DFT results

## La1 Mg1 Pd1 (10-10) surface (P-62m, no. 189), 13.2 Å thick
DFT-r2SCAN results
WF: 2.69 eV

## Ir6 Nb1 Ti5 (Immm, no. 71)
DFT-r2SCAN results
E_f: -0.93 eV atom⁻¹

## In4 La1 Pd2 Y1 (010) surface (Amm2, no. 38), 11.4 Å thick
MACE-MPA-0 (machine-learned potential) results
surface energy per unit area: 0.93 J/m²

## Co3 Ni1 Pd1 (Cmcm, no. 63)
DFT-r2SCAN results
E_f: 0.03 eV atom⁻¹